Computed values

We ran DFT-r2SCAN on the (11-20) surface of Sc2PBi [P63/mmc] (5.7 Å film) and found that its VBM depth below vacuum is 4.3 eV.
When substitutional Si on the Pb site (Si_Pb) (2-fold site) in intermetallic AuPb3 [No. 121] (8.33% Si doping) is calculated with DFT-HSE06, the mean density of states in a window of roughly ±0.4 eV centred on E_F is 0.408 states/eV per atom.
We ran rev-vdW-DF2 on substitutional Y on the Zr site (Y_Zr) in 1T-zirconium(IV) telluride (1 out of 9) and found that its mean density of states in a window of roughly ±0.4 eV centred on E_F is 0.309 states/eV per atom.
When neutral Zr on the Hf site (Zr_Hf) in HfZrS2Se2 [No. 11] (supercell size: 24 atoms, reference: pure elements) is calculated with PET-OMat-S (machine-learned potential) (remark: doubtful: it includes the strain energy of another functional's geometry), the formation energy is 0.0 eV.
When intermetallic AgCu2AuSn2(010) surface [No. 63] (6.3 Å thin film) is calculated with r2SCAN+SOC, the mean density of states in a window of roughly ±0.2 eV centred on E_F is 0.294 states/eV per atom.
When a neutral vacant S site (Va_S) (site 4 of 4) in Cd5HgS4Se2 [No. 156] (cell size N_atoms = 36) is calculated with DFT-r2SCAN, the average outward relaxation of the first-neighbor shell around the defect is -0.375 angstrom and the displacement d_max of the most displaced host atom is 0.821 angstrom.
We ran DFT-PBEsol on zirconium nickel silicide (ZrNi2Si6) [No. 71] and found that its spectral reflectance at 589 nm is 55.03 %, its index of refraction at 589 nm is 3.619, its extinction coefficient κ (λ = 589 nm) is 3.295, its index of refraction at 193 nm is 1.462 and its extinction coefficient κ (λ = 193 nm) is 2.801.
When the (100) surface of RuRh2Pt [I4/mmm] (5.7 Å film) is calculated with optB86b-vdW, the work function is 5.3 eV.